Calculated properties

formula; space group; system; functional; remark; result
orthorhombic germanium monoselenide; -; under uniaxial strain of +1% in the [010] direction; r²SCAN+rVV10; -; "total energy per atom referenced to zero strain 0.394 meV per atom; uniaxial normal stress (compression negative) 0.544 GPa"
Ba3Lu4O9; R32, no. 155; (0001) biaxial strain, ε = -2%; SevenNet-0 (machine-learned potential); -; "total energy per atom referenced to zero strain 10.76 meV per atom; average in-plane stress (tensile positive) -5.356 GPa"
Cd5Hg2S6Se; Imm2, no. 44; under uniaxial strain of -1% in the [100] direction; r2SCAN; -; "total energy per atom referenced to zero strain 0.375 meV per atom; uniaxial normal stress (compression negative) -0.463 GPa"
Ag4TiTe4; I-42m, no. 121; -4.5% biaxial (110) strain at constant perpendicular cell length; r²SCAN+rVV10; -; "total energy per atom referenced to zero strain 43.45 meV per atom; average in-plane stress (tensile positive) -6.051 GPa"
SiP (silicon phosphide); P-3m1, no. 164; (0001) biaxial strain, ε = +1%; LDA; -; "total energy per atom referenced to zero strain 2.161 meV per atom; average in-plane stress (tensile positive) 1.782 GPa"
ordered Zr2.5Ti0.5Sn; I4/mmm, no. 139; +1.5% [001]/[110] shear strain; PET-OMat-S (machine-learned potential); -; "total energy per atom referenced to zero strain 0.910 meV per atom; shear stress σs 0.883 GPa"
rutile GeO2; P42/mnm; -1% biaxial strain in the (110) plane; rigid-ion Morse (force field); -; "total energy per atom referenced to zero strain 3.870 meV per atom; average in-plane stress (tensile positive) -6.700 GPa"
CaHOF; R3m, no. 160; (0001) biaxial strain, ε = +0.8%; SevenNet-l3i5 (machine-learned potential); -; "total energy per atom referenced to zero strain 0.655 meV per atom; average in-plane stress (tensile positive) 0.934 GPa"
Cs2SrMg2S4; C2/m, no. 12; +1.6% biaxial (001) strain at constant perpendicular cell length; PBEsol+D3(BJ); -; "total energy per atom referenced to zero strain 3.634 meV per atom; average in-plane stress (tensile positive) 1.249 GPa"
Cs2ScAlTe4; C2; +1% biaxial strain in the (001) plane; MACE-MPA-0 (machine-learned potential); -; "total energy per atom referenced to zero strain 0.489 meV per atom; average in-plane stress (tensile positive) 0.165 GPa"
Mg2ZnO3; P4/nmm; +3% uniaxial strain along [100], other dimensions held; vdW-DF2; -; "total energy per atom referenced to zero strain 7.566 meV per atom; uniaxial normal stress (compression negative) 7.971 GPa"
BeO2 (beryllium peroxide); Pa-3, no. 205; (001) biaxial strain, ε = +1%; PBEsol; -; "total energy per atom referenced to zero strain 1.506 meV per atom; average in-plane stress (tensile positive) 3.634 GPa"
SnCd4Se5; I-4, no. 82; (001) biaxial strain, ε = +1%; PET-MAD-S 1.6 (machine-learned potential); -; "total energy per atom referenced to zero strain 0.550 meV per atom; average in-plane stress (tensile positive) 0.277 GPa"
ordered NbAs0.125P0.875; Cmm2, no. 35; (010) biaxial strain, ε = -0.8%; MACE-MPA-0 (machine-learned potential); -; "total energy per atom referenced to zero strain 2.274 meV per atom; average in-plane stress (tensile positive) -2.906 GPa"
GaBAs2; P3m1, no. 156; (0001) biaxial strain, ε = +1.2%; SCAN; -; "total energy per atom referenced to zero strain 3.526 meV per atom; average in-plane stress (tensile positive) 2.579 GPa"
wurtzite beryllia; P6_3mc, no. 186; under uniaxial strain of +2.4% in the [1-100] direction; SevenNet-0 (machine-learned potential); -; "total energy per atom referenced to zero strain 4.235 meV per atom; uniaxial normal stress (compression negative) 8.005 GPa"
TiMo3S2Se6; P3m1, no. 156; -4.5% biaxial (0001) strain at constant perpendicular cell length; GFN1-xTB (tight binding); doubtful: it relaxed to a cell whose proportions differ from the given one's by over 8%; "total energy per atom referenced to zero strain 41.46 meV per atom; average in-plane stress (tensile positive) -8.291 GPa"
ordered Ge0.125Si0.875; Pmm2, no. 25; under uniaxial strain of +3% in the [001] direction; GFN1-xTB (tight binding); -; "total energy per atom referenced to zero strain 5.475 meV per atom; uniaxial normal stress (compression negative) 2.685 GPa"
BiSbGeO5; Cm, no. 8; under uniaxial strain of +0.8% in the [001] direction; PBEsol; -; "total energy per atom referenced to zero strain 0.298 meV per atom; uniaxial normal stress (compression negative) 0.831 GPa"
MgZn3O4; P-4m2; +3% biaxial strain in the (001) plane; rigid-ion Morse (force field); -; "total energy per atom referenced to zero strain 3.958 meV per atom; average in-plane stress (tensile positive) 1.620 GPa"
SnO (stannous oxide); Pmn2_1, no. 31; +2.4% [100]/[001] shear strain; rVV10; -; "total energy per atom referenced to zero strain 0.761 meV per atom; shear stress σs 0.508 GPa"
ordered Sn0.25Si0.75; Pmmn, no. 59; under uniaxial strain of -1.5% in the [010] direction; PET-OMat-S (machine-learned potential); -; "total energy per atom referenced to zero strain 2.158 meV per atom; uniaxial normal stress (compression negative) -1.874 GPa"
CaBiAsO6; P312; +0.5% biaxial strain in the (11-20) plane; PBEsol; -; "total energy per atom referenced to zero strain 0.321 meV per atom; average in-plane stress (tensile positive) 0.780 GPa"
Se4O9; R-3; -3% biaxial strain in the (0001) plane, other dimensions held; MACE-MPA-0+D3(BJ) (machine-learned potential); -; "total energy per atom referenced to zero strain 9.715 meV per atom; average in-plane stress (tensile positive) -4.319 GPa"